Simulation summary

With r²SCAN, we obtain for B at the As position (B(As)) in gallium arsenide (GaAs) (q = 0) (remark: such values missed their lab check; one k-point can split like atoms by about 0.3 eV) an initial-state As 3d binding-energy shift from the perfect crystal (mean over 3 atoms 3.6 Å from the defect's centre) of -0.08 eV, an initial-state As 3d binding-energy shift from the perfect crystal (mean over 6 atoms 4.0 Å from the defect's centre) of -0.09 eV and an initial-state As 3d binding-energy shift from the perfect crystal (mean over 3 atoms 4.4 Å from the defect's centre) of 0.23 eV.

Calculations on Al on As's site in zinc-blende AlAs (space group F-43m) (charge -2) with r²SCAN (remark: such values missed their lab check) yield an initial-state As 3d binding-energy shift from the perfect crystal (mean over 3 atoms 4.0 Å from the defect's centre) of -0.68 eV and an initial-state As 3d binding-energy shift from the perfect crystal (mean over 8 atoms 4.1 Å from the defect's centre) of -0.68 eV.

With r²SCAN, we obtain for a C–C defect pair (C(As)–C(As)) in CuAu-I ordered As₂GaIn (space group No. 115) (ordered model with indium and gallium on alternate (001) planes (actual alloy mostly disordered), defect charge +2) (remark: such values missed their lab check; one k-point can split like atoms by about 0.3 eV) an initial-state As 3d binding-energy shift from the perfect crystal (one atom 3.5 Å from the defect's centre) of 0.55 eV, an initial-state As 3d binding-energy shift from the perfect crystal (one atom 3.8 Å from the defect's centre, the lower in value of 2 sorts there) of 0.26 eV, an initial-state As 3d binding-energy shift from the perfect crystal (one atom 3.8 Å from the defect's centre, the higher in value of 2 sorts there) of 0.59 eV, an initial-state As 3d binding-energy shift from the perfect crystal (one atom 4.2 Å from the defect's centre) of 0.30 eV, an initial-state As 3d binding-energy shift from the perfect crystal (mean over 2 atoms 4.8 Å from the defect's centre) of 0.30 eV and an initial-state As 3d binding-energy shift from the perfect crystal (one atom 5.0 Å from the defect's centre) of 0.55 eV.